Computed values

[HSE06, with r²SCAN's spin-orbit correction] cubic barium zirconium oxide (Pm-3m), wavelength: 243, thickness: 2000, diameter: 80, bias: 5, gap: HSE06, bands: semilocal: theoretical band gap in the photodiode = 4.68 eV
[r²SCAN+U] MgVO2(112) slab (P4/mmm): surface energy = 1.7 J/m²
[r²SCAN] BaPb14Ti16SnO48 (Pmm2): density = 7.32 g/cm³, energy above competing phases = 10 meV/atom, cohesive energy = 5.79 eV/atom
[r²SCAN, of the electrons alone, at long wavelengths] Si2BAsO8 (P-4): birefringence = 0.021, refractive index = 1.600
[HSE06+D3] NaCuS (R3m): volume = 18 Å³ per atom
[r²SCAN+rVV10] BiSbTe3 (P2_1/m), temperature: 300: lattice thermal conductivity in its best direction at 300 K by the Boltzmann equation in r2SCAN = 1.85 W/(m K), mean lattice thermal conductivity with one isotope of each element at 300 K by the Boltzmann equation in r2SCAN = 1.33 W/(m K), share of the heat-carrying phonons' scattering that is by four-phonon collisions at 300 K by the Boltzmann equation in r2SCAN = 8.1 %, free path beyond which half of the heat is carried at 300 K by the Boltzmann equation in r2SCAN = 28.2 nm, lattice thermal conductivity along a at 300 K by the Boltzmann equation in r2SCAN = 1.60 W/(m K), lattice thermal conductivity along b at 300 K by the Boltzmann equation in r2SCAN = 1.85 W/(m K) [lab value: BiSbTe3 (R-3m): thermal conductivity = 0.6 W/(m K) (single crystal, in the basal plane, 298 K, lattice part, p-type)]
[r²SCAN+rVV10] magnesium polonide(01-15) slab (R-3m): surface energy = 0.4 J/m²
[r²SCAN+rVV10] monoclinic LiVO3 (C2/c), (110) surface: ionization potential = 8.6 eV
[HSE06] ordered Mg0.2Zn0.8O (P3m1): lattice thermal conductivity along a at 300 K by the Boltzmann equation in HSE06 = 40.85 W/(m K), lattice thermal conductivity along b at 300 K by the Boltzmann equation in HSE06 = 40.85 W/(m K), lattice thermal conductivity along c at 300 K by the Boltzmann equation in HSE06 = 21.92 W/(m K), free path beyond which half of the heat is carried at 300 K by the Boltzmann equation in HSE06 = 119.7 nm, mean lattice thermal conductivity with one isotope of each element at 300 K by the Boltzmann equation in HSE06 = 37.69 W/(m K), share of the heat-carrying phonons' scattering that is by four-phonon collisions at 300 K by the Boltzmann equation in HSE06 = 8.3 %
[r²SCAN] NiAl2 (Fm-3m): formation energy = -0.5 eV per atom
[HSE06] AsTeSe2 (P1): complexity factor of the holes in HSE06 = 1.5, hole mass in HSE06, in the lightest direction = 0.48 mₑ, hole mass in HSE06, in the heaviest direction = 0.79 mₑ, least vertical distance from the holes' band to the next, near its edge, in HSE06 = 0.61 eV, assured complexity factor of the holes in HSE06 = 1.5, assured density-of-states mass of the holes in HSE06 = 0.81 mₑ
[r²SCANh] yttrium titanium tantalum oxide (P3): net magnetic moment = 0.0 μB per atom
[r²SCAN] Sc5CN4 (I4/m), wavelength: 633, thickness: 10: yellowness b* = 4, chroma C* = 5, share of sunlight that a flat surface absorbs = 63 %, transmittance of daylight through a film 10 nm thick = 54 %, width of the hyperbolic range of photon energy = 0.03 eV, contrast of the reflectance between polarisations at 633 nm = 6 points
[r²SCAN] Ti3Ta4W12Ru4Os4Sn3 (Cmmm): formation energy = -0.3 eV per atom
[PBEsol] Tm2BeB3C2 (Pmc2_1): formation energy = -0.5 eV per atom
[r²SCAN+rVV10] BeSiS3(102) slab (I-42d) (remark: perhaps lowered by a distortion): surface energy = 0.8 J/m²